Compound & Method & Remark & Result \\
\hline
bromine incorporated at one Si lattice site 4.4 Å beneath the Si-terminated (112) surface of WSi$_{2}$ (tetragonal) & RPBE on rescaled rev-vdW-DF2 geometries & the same calculation in rev-vdW-DF2 missed its lab check on pure metals & substitution energy (Br taken from gaseous HBr minus ½ H2, Si returned to solid Si) 4.68 eV \\
AlH$_{2}$Cl_ads on copper (111) & rev-vdW-DF2 & - & zero-point energy change on adsorption 0.04 eV; net Bader charge on the adsorbate 0.24 e; work function change on adsorption (one adsorbate per 0.9 nm²) 0.35 eV; highest harmonic wavenumber of the adsorbate 1344 cm-1 \\